Calculated properties

PBE+U run on CoCa₂AsO₆ (C2/m, no. 12) finished: max. atomic spin moment ms = 3.040 μB